Relaxed structures from a DFT study of Ge on Ga's site at the As core of the perfect 60° dislocation in GaAs (F-43m)

They can include metastable forms and reference structures, such as a clean host or a free molecule. Learned potentials proposed many of the starting structures, and made any amorphous part.

The defect in the dipole's cell (As288Ga287Ge, charge -1), relaxed in r2SCAN:
576
Lattice="18.9511 -19.7375 -0.8986 22.6495 19.7375 0.508 0 0 16.0337" pbc="T T T"
As 24.828 -0.435 -0.224
As 23.021 -3.712 0.015
Ga 18.339 -2.88 0.004
Ga 25.325 -2.872 0.017
Ga 23.187 -6.177 0.14
As 16.103 -3.754 0.091
As 20.62 -16.865 0.202
Ga 22.998 -16.037 0.193
As 23.193 -13.569 0.226
Ga 25.565 -12.78 0.241
As 25.614 -10.284 0.225
Ga 20.935 -9.458 0.217
As 20.88 -6.996 0.162
As 27.962 -6.924 0.206
Ga 16.272 -6.192 0.222
As 30.338 -3.436 0.19
Ga 16.117 -16.036 0.264
As 16.279 -13.581 0.322
Ga 18.585 -12.744 0.259
As 18.629 -10.288 0.262
Ga 27.96 -9.446 0.268
Ga 30.302 -5.994 0.272
Ga 14.074 -9.476 0.382
As 14.015 -7.054 0.388
Ga 11.639 -2.998 0.414
As 11.104 -0.627 0.392
As 11.79 -10.287 0.508
Ga 32.874 -2.739 0.494
Ga 9.478 -6.366 0.617
As 7.165 -7.05 0.72
As 9.471 -3.987 0.74
As 40.414 -0.436 0.659
As 33.499 -0.318 0.738
Ga 35.908 0.445 0.691
As 36.456 2.868 0.836
Ga 5.124 -2.897 0.867
Ga 7.958 0.294 1.03
Ga 1.182 0.438 1.041
As 8.591 2.638 1.05
Ga 32.14 3.972 1.008
Ga 34.449 7.046 0.958
As 5.597 -0.495 1.052
As 29.905 3.112 1.144
As 32.136 6.36 1.059
As 11.384 6.05 1.23
Ga 27.567 7.077 1.24
Ga 29.819 10.282 1.161
Ga 13.682 6.966 1.333
As 13.686 9.482 1.274
As 27.527 9.496 1.255
Ga 25.32 13.572 1.336
Ge 11.316 3.408 1.412
Ga 25.453 3.743 1.415
As 18.418 6.152 1.414
As 25.321 6.188 1.353
Ga 20.718 6.981 1.406
As 20.672 9.442 1.377
Ga 16.019 10.297 1.352
Ga 22.974 10.275 1.35
As 23.019 12.729 1.378
As 16.076 12.78 1.354
Ga 18.431 13.568 1.396
As 25.468 16.016 1.413
As 16.286 2.839 1.493
As 23.222 2.859 1.51
Ga 18.578 3.685 1.505
As 18.621 16.03 1.456
Ga 20.991 16.867 1.463
As 14.454 -0.541 1.569
Ga 16.683 0.387 1.682
Ga 23.626 0.42 1.737
As 21.372 -0.443 1.759
As 28.276 -0.358 1.773
As 19.524 -3.719 2.029
Ga 21.8 -2.884 1.99
As 26.607 -3.659 2.065
Ga 14.935 -2.924 2.077
Ga 28.95 -2.772 2.122
Ga 30.269 0.905 2.067
Ga 19.524 -16.026 2.218
Ga 22.047 -12.742 2.232
As 22.099 -10.274 2.223
Ga 24.432 -9.462 2.219
As 17.425 -7.014 2.226
As 24.394 -6.983 2.16
Ga 19.704 -6.173 2.158
Ga 26.721 -6.141 2.186
As 17.188 -16.884 2.256
As 19.712 -13.568 2.257
Ga 15.186 -12.727 2.341
As 29.126 -10.325 2.291
Ga 17.49 -9.46 2.272
As 31.479 -6.885 2.309
As 15.204 -10.293 2.371
Ga 12.871 -6.254 2.408
As 12.748 -3.842 2.395
Ga 10.644 -9.517 2.535
Ga 33.856 -6.119 2.454
As 34.012 -3.634 2.507
As 10.617 -7.121 2.594
Ga 36.447 -2.861 2.568
Ga 6.079 -6.206 2.749
As 36.962 -0.431 2.685
Ga 39.343 0.42 2.675
As 6.159 -3.779 2.842
Ga 8.462 -3.08 2.783
Ga 32.57 0.732 2.787
Ga 35.462 3.791 2.86
As 35.544 6.213 2.94
As 9.043 -0.711 3.043
As 2.242 -0.422 3.045
As 33.172 3.087 2.98
Ga 4.616 0.425 3.075
As 5.153 2.85 3.105
Ga 7.598 3.571 3.079
As 7.776 6.078 3.138
Ga 31.001 7.118 3.086
As 30.97 9.518 3.143
Ga 28.764 3.906 3.166
As 28.723 6.313 3.226
Ga 10.165 6.876 3.207
As 24.119 9.456 3.347
Ga 12.494 10.32 3.256
Ga 26.399 10.307 3.276
As 26.429 12.74 3.323
As 12.866 2.685 3.396
As 26.603 2.914 3.425
As 14.907 6.126 3.361
As 21.892 6.16 3.415
Ga 17.222 6.974 3.406
Ga 24.168 7.008 3.362
As 17.192 9.452 3.363
Ga 19.517 10.268 3.383
As 19.574 12.733 3.398
Ga 21.901 13.564 3.394
Ga 24.421 16.884 3.438
Ga 13.217 0.234 3.499
As 19.787 2.858 3.538
Ga 15.106 3.64 3.508
Ga 22.054 3.704 3.501
As 22.088 16.021 3.458
As 17.913 -0.448 3.733
Ga 20.17 0.41 3.724
Ga 27.046 0.497 3.726
As 24.828 -0.435 3.785
As 23.02 -3.713 4.024
Ga 18.34 -2.881 4.013
Ga 25.325 -2.873 4.026
Ga 23.187 -6.177 4.148
As 16.104 -3.754 4.099
As 20.62 -16.866 4.217
Ga 22.999 -16.035 4.21
As 23.197 -13.567 4.234
Ga 25.573 -12.787 4.235
As 25.615 -10.289 4.23
Ga 20.935 -9.456 4.225
As 20.879 -6.995 4.17
As 27.962 -6.924 4.214
Ga 16.272 -6.192 4.23
As 30.336 -3.435 4.198
Ga 16.117 -16.034 4.274
As 16.279 -13.58 4.331
Ga 18.585 -12.742 4.268
As 18.628 -10.286 4.271
Ga 27.961 -9.448 4.273
Ga 30.301 -5.993 4.281
Ga 14.073 -9.474 4.389
As 14.014 -7.053 4.393
Ga 11.641 -2.997 4.419
As 11.137 -0.622 4.366
As 11.789 -10.287 4.516
Ga 32.872 -2.737 4.503
Ga 9.478 -6.362 4.624
As 7.166 -7.049 4.729
As 9.471 -3.981 4.744
As 40.41 -0.439 4.671
As 33.499 -0.317 4.747
Ga 35.908 0.447 4.701
As 36.456 2.869 4.844
Ga 5.172 -2.859 4.873
Ga 8.156 0.329 5.045
Ga 32.138 3.972 5.015
Ga 34.448 7.046 4.965
As 5.715 -0.447 5.063
Ga 1.179 0.437 5.056
As 8.839 2.742 5.094
As 32.135 6.36 5.066
As 29.904 3.111 5.152
As 11.336 5.99 5.246
Ga 27.568 7.077 5.248
Ga 29.82 10.283 5.17
Ga 11.421 3.432 5.267
Ga 13.668 6.918 5.334
As 13.665 9.443 5.283
As 27.528 9.496 5.264
Ga 25.335 13.588 5.344
Ga 25.454 3.744 5.424
As 18.425 6.154 5.424
As 25.321 6.189 5.362
Ga 20.724 6.987 5.417
As 20.679 9.448 5.386
Ga 16.007 10.271 5.357
Ga 22.981 10.283 5.36
As 23.032 12.739 5.387
As 16.065 12.76 5.363
Ga 18.423 13.556 5.405
As 25.503 16.038 5.422
As 16.338 2.834 5.537
As 23.222 2.86 5.521
Ga 18.615 3.689 5.542
As 18.614 16.02 5.466
Ga 20.987 16.862 5.473
As 14.482 -0.554 5.6
Ga 16.709 0.384 5.702
Ga 23.627 0.421 5.747
As 21.374 -0.444 5.768
As 28.275 -0.359 5.782
As 19.525 -3.718 6.038
Ga 21.8 -2.885 5.999
As 26.606 -3.66 6.073
Ga 14.945 -2.937 6.097
Ga 28.949 -2.772 6.13
Ga 30.268 0.904 6.074
Ga 19.523 -16.024 6.227
Ga 22.049 -12.739 6.238
As 22.098 -10.272 6.232
Ga 24.432 -9.464 6.224
As 17.424 -7.012 6.234
As 24.394 -6.985 6.167
Ga 19.703 -6.172 6.167
Ga 26.72 -6.142 6.193
As 17.187 -16.884 6.266
As 19.714 -13.566 6.264
Ga 15.184 -12.725 6.348
As 29.125 -10.329 6.297
Ga 17.488 -9.457 6.279
As 31.477 -6.891 6.316
As 15.202 -10.291 6.378
Ga 12.872 -6.256 6.415
As 12.751 -3.844 6.4
Ga 10.644 -9.517 6.543
Ga 33.853 -6.124 6.462
As 34.01 -3.638 6.514
As 10.617 -7.12 6.601
Ga 36.444 -2.864 6.577
As 36.96 -0.433 6.694
Ga 39.34 0.42 6.684
Ga 6.079 -6.205 6.758
Ga 8.464 -3.092 6.791
Ga 32.567 0.732 6.794
As 6.16 -3.776 6.855
Ga 35.457 3.792 6.866
As 35.543 6.214 6.948
As 2.269 -0.419 7.045
As 33.168 3.087 6.987
As 9.052 -0.726 7.087
Ga 4.655 0.431 7.066
As 5.209 2.858 7.095
Ga 7.675 3.604 7.107
Ga 31.002 7.118 7.094
Ga 28.766 3.906 7.174
As 7.771 6.1 7.155
As 28.724 6.313 7.235
Ga 10.153 6.873 7.23
As 30.97 9.518 7.151
As 12.688 2.703 7.343
Ga 12.492 10.312 7.265
Ga 26.4 10.308 7.285
As 26.43 12.742 7.332
As 26.605 2.915 7.433
As 14.891 6.118 7.369
As 21.895 6.16 7.426
Ga 17.216 6.963 7.411
Ga 24.17 7.009 7.372
As 17.185 9.442 7.372
As 24.12 9.458 7.356
Ga 19.513 10.263 7.389
As 19.573 12.729 7.406
Ga 21.902 13.564 7.4
Ga 24.432 16.888 7.441
Ga 13.159 0.237 7.462
Ga 15.011 3.63 7.459
Ga 22.068 3.705 7.521
As 22.095 16.021 7.464
As 19.806 2.854 7.564
Ga 20.178 0.406 7.739
Ga 27.047 0.498 7.734
As 17.92 -0.45 7.753
As 24.829 -0.434 7.793
As 23.021 -3.713 8.031
Ga 18.345 -2.883 8.025
Ga 25.325 -2.871 8.034
As 16.109 -3.758 8.116
As 20.64 -16.863 8.215
Ga 23.03 -16.035 8.205
As 23.196 -13.566 8.242
As 25.613 -10.284 8.241
Ga 20.933 -9.454 8.233
As 20.878 -6.993 8.178
As 27.961 -6.927 8.221
Ga 16.274 -6.196 8.243
Ga 23.187 -6.177 8.156
As 30.335 -3.438 8.205
Ga 16.106 -16.032 8.276
As 16.277 -13.579 8.337
Ga 25.565 -12.778 8.257
Ga 18.583 -12.738 8.274
As 18.627 -10.283 8.278
Ga 27.96 -9.451 8.283
Ga 30.3 -5.997 8.288
Ga 14.073 -9.475 8.398
As 14.014 -7.053 8.402
Ga 11.646 -3.018 8.43
As 11.136 -0.645 8.398
As 11.79 -10.287 8.523
Ga 32.869 -2.741 8.51
Ga 9.478 -6.367 8.633
As 7.166 -7.05 8.737
As 40.421 -0.439 8.674
Ga 35.901 0.445 8.707
As 9.471 -3.986 8.756
As 33.494 -0.319 8.754
As 36.448 2.868 8.85
Ga 5.17 -2.858 8.885
Ga 32.14 3.972 9.024
Ga 34.449 7.046 8.974
As 5.708 -0.443 9.077
Ga 8.142 0.327 9.075
Ga 1.195 0.439 9.054
As 8.823 2.74 9.14
As 32.136 6.36 9.075
As 29.905 3.112 9.161
Ga 29.82 10.282 9.178
Ga 11.368 3.439 9.308
As 11.323 5.995 9.268
Ga 13.658 6.915 9.349
Ga 27.57 7.077 9.257
As 13.661 9.44 9.293
As 27.529 9.496 9.273
Ga 25.462 3.744 9.436
As 18.414 6.15 9.431
As 25.324 6.188 9.371
Ga 20.719 6.981 9.423
As 20.674 9.443 9.394
Ga 16.004 10.267 9.367
Ga 22.978 10.281 9.367
As 23.029 12.737 9.395
As 16.064 12.758 9.371
Ga 18.423 13.555 9.412
Ga 25.334 13.588 9.353
As 25.502 16.038 9.43
As 16.263 2.833 9.511
As 23.234 2.857 9.535
Ga 18.566 3.683 9.527
As 18.617 16.02 9.473
Ga 20.992 16.862 9.478
As 14.449 -0.539 9.589
Ga 16.682 0.384 9.703
As 21.378 -0.446 9.782
As 28.277 -0.358 9.789
Ga 23.631 0.418 9.758
Ga 21.803 -2.887 10.009
As 19.527 -3.72 10.05
As 26.607 -3.658 10.079
Ga 14.934 -2.927 10.098
Ga 28.95 -2.771 10.138
Ga 30.269 0.905 10.085
Ga 19.511 -16.023 10.214
Ga 22.045 -12.736 10.246
As 22.097 -10.27 10.237
Ga 24.43 -9.46 10.236
As 17.426 -7.014 10.247
As 24.394 -6.982 10.175
Ga 19.705 -6.174 10.177
Ga 26.719 -6.138 10.2
As 17.179 -16.885 10.261
As 19.711 -13.566 10.268
As 29.121 -10.323 10.31
Ga 17.489 -9.459 10.29
As 31.476 -6.89 10.324
Ga 15.185 -12.726 10.357
As 15.203 -10.291 10.387
Ga 12.874 -6.261 10.426
As 12.75 -3.849 10.416
Ga 33.852 -6.124 10.47
As 34.009 -3.638 10.52
Ga 10.645 -9.519 10.551
As 10.618 -7.123 10.609
Ga 36.443 -2.864 10.582
As 36.958 -0.433 10.697
Ga 39.338 0.419 10.682
Ga 6.077 -6.208 10.766
Ga 8.461 -3.095 10.804
Ga 32.569 0.733 10.804
As 6.157 -3.779 10.865
Ga 35.46 3.792 10.876
As 33.171 3.088 10.997
As 35.543 6.214 10.956
As 9.042 -0.729 11.11
As 2.263 -0.42 11.052
Ga 4.645 0.431 11.081
As 5.193 2.859 11.11
Ga 7.654 3.608 11.146
Ga 31.002 7.117 11.103
Ga 28.769 3.906 11.185
As 7.764 6.103 11.172
As 28.725 6.312 11.244
As 30.971 9.517 11.159
Ga 10.145 6.88 11.251
Ga 12.489 10.313 11.277
Ga 26.399 10.306 11.292
As 26.428 12.74 11.341
As 12.667 2.705 11.374
As 26.61 2.912 11.444
As 14.885 6.118 11.381
As 21.892 6.159 11.432
Ga 17.212 6.962 11.421
Ga 24.169 7.007 11.378
As 17.183 9.441 11.381
As 24.118 9.456 11.363
Ga 19.511 10.262 11.398
As 19.571 12.728 11.414
Ga 21.9 13.563 11.408
Ga 24.429 16.886 11.45
Ga 13.151 0.238 11.479
Ga 14.992 3.63 11.475
Ga 22.053 3.702 11.516
As 22.092 16.02 11.472
As 19.783 2.855 11.55
Ga 20.165 0.408 11.741
Ga 27.05 0.496 11.744
As 17.904 -0.446 11.755
As 24.833 -0.437 11.803
As 23.023 -3.714 12.042
Ga 18.339 -2.88 12.031
Ga 25.328 -2.874 12.042
As 16.101 -3.749 12.12
As 20.596 -16.868 12.207
Ga 22.961 -16.03 12.19
As 23.189 -13.565 12.247
As 25.612 -10.281 12.249
Ga 20.935 -9.458 12.243
As 20.88 -6.996 12.188
As 27.961 -6.916 12.227
Ga 16.271 -6.19 12.25
Ga 23.188 -6.178 12.166
As 30.338 -3.433 12.212
Ga 16.118 -16.035 12.285
As 16.278 -13.581 12.346
Ga 25.563 -12.776 12.277
Ga 18.585 -12.744 12.283
As 18.629 -10.288 12.288
Ga 27.956 -9.437 12.294
Ga 30.302 -5.989 12.296
Ga 14.074 -9.476 12.408
As 14.015 -7.054 12.414
Ga 11.641 -3.018 12.443
As 11.128 -0.645 12.417
As 11.79 -10.287 12.533
Ga 32.873 -2.736 12.519
Ga 9.477 -6.372 12.641
As 7.164 -7.053 12.745
As 40.404 -0.441 12.677
Ga 35.909 0.447 12.714
As 9.468 -3.993 12.765
As 33.501 -0.316 12.762
Ga 5.166 -2.862 12.896
As 36.457 2.869 12.859
Ga 32.141 3.972 13.034
Ga 34.45 7.046 12.983
As 5.699 -0.448 13.087
Ga 8.131 0.331 13.097
Ga 1.169 0.434 13.052
As 32.137 6.36 13.084
As 8.795 2.746 13.172
As 29.907 3.111 13.172
Ga 29.819 10.279 13.185
As 11.321 6.002 13.282
Ga 27.567 7.075 13.265
As 13.661 9.445 13.303
As 27.527 9.494 13.28
Ga 11.36 3.449 13.356
Ga 25.454 3.742 13.439
As 18.418 6.151 13.438
As 25.321 6.187 13.379
Ga 13.659 6.921 13.362
Ga 20.72 6.982 13.43
As 20.675 9.444 13.402
Ga 16.005 10.27 13.377
Ga 22.978 10.281 13.375
As 23.028 12.736 13.402
As 16.063 12.759 13.379
Ga 18.422 13.555 13.42
Ga 25.332 13.586 13.361
As 25.498 16.036 13.438
As 16.274 2.84 13.516
As 23.222 2.858 13.535
Ga 18.573 3.684 13.528
As 18.612 16.019 13.479
Ga 20.984 16.86 13.483
As 14.442 -0.53 13.607
Ga 16.677 0.391 13.712
As 21.372 -0.444 13.784
As 28.279 -0.359 13.8
Ga 23.626 0.419 13.762
Ga 21.8 -2.886 14.015
As 19.524 -3.719 14.055
As 26.609 -3.659 14.091
Ga 14.931 -2.919 14.107
Ga 28.952 -2.773 14.147
Ga 30.271 0.904 14.094
Ga 19.522 -16.027 14.236
As 22.099 -10.275 14.249
Ga 24.431 -9.461 14.245
As 24.395 -6.983 14.185
Ga 19.704 -6.174 14.184
Ga 26.721 -6.141 14.21
As 17.188 -16.884 14.278
As 19.712 -13.569 14.28
Ga 22.046 -12.743 14.256
As 29.121 -10.312 14.311
Ga 17.49 -9.46 14.297
As 17.425 -7.014 14.252
As 31.479 -6.881 14.33
Ga 15.186 -12.728 14.366
As 15.204 -10.293 14.396
Ga 12.873 -6.258 14.436
As 12.749 -3.846 14.427
Ga 33.855 -6.118 14.478
As 34.013 -3.633 14.528
Ga 10.645 -9.518 14.56
As 10.617 -7.122 14.619
Ga 36.447 -2.861 14.592
As 36.962 -0.43 14.708
Ga 39.343 0.42 14.696
Ga 6.074 -6.212 14.773
Ga 8.456 -3.102 14.81
Ga 32.572 0.732 14.812
As 6.151 -3.786 14.874
Ga 35.463 3.791 14.885
As 33.173 3.087 15.006
As 35.544 6.213 14.965
As 9.011 -0.74 15.128
As 2.23 -0.424 15.053
Ga 4.598 0.423 15.07
As 5.099 2.853 15.08
Ga 7.517 3.585 15.135
Ga 31.002 7.118 15.112
Ga 28.765 3.906 15.192
As 7.761 6.087 15.18
As 30.97 9.518 15.168
As 28.723 6.313 15.252
Ga 10.151 6.892 15.266
Ga 12.492 10.324 15.286
Ga 26.397 10.304 15.3
As 26.425 12.737 15.349
As 12.711 2.738 15.399
As 26.604 2.914 15.45
As 14.897 6.134 15.39
As 21.891 6.159 15.44
Ga 17.22 6.97 15.428
Ga 24.167 7.006 15.386
As 17.188 9.449 15.39
As 24.117 9.454 15.372
Ga 19.513 10.265 15.405
As 19.571 12.731 15.422
Ga 21.898 13.562 15.416
Ga 13.136 0.262 15.492
Ga 15.015 3.648 15.481
Ga 22.052 3.703 15.524
As 22.083 16.019 15.478
Ga 24.416 16.881 15.454
As 19.785 2.856 15.558
Ga 20.167 0.409 15.747
As 17.908 -0.446 15.758
Ga 27.047 0.497 15.751
